S1 Se3 W2 (P3m1), under uniaxial strain of -1.5% in the [1$\bar{1}$00] direction, other dimensions fixed; GFN1-xTB (tight binding) (remark: doubtful); CBM effective mass 0.57 m0